Calculated properties

[HSE06 hybrid DFT] quartz (SiO₂) (P3₂21, no. 154), (P_Si + P_Si) complex, charge +1, spin 1/2, about C1 symmetry, nucleus: O with 1 P at 1.60 Å and 1 Si at 1.64 Å, 1.6 Å from the atom with the most spin (remark: this charge is never the stable one): principal ¹⁷O hyperfine value (smallest in size) = -77.6 MHz, principal ¹⁷O hyperfine value (middle in size) = -79.6 MHz, principal ¹⁷O hyperfine value (largest in size) = -157 MHz, core-polarization part of the isotropic ¹⁷O hyperfine coupling = 19.6 MHz